Computed values

Crystal & Symmetry & Case & Method & 0–0 transition energy for hole capture starting from charge state 0 [eV] & Structural relaxation energy after a defect of charge 0 captures a hole [eV] & Emission FWHM at 300 K for hole capture in charge state 0 [eV] \\
\hline
ordered In0.5Al0.5P & P-4m2 & point defect Ta_In & r2SCAN with HSE06 band edges & 1.20 & 0.13 & 0.19 \\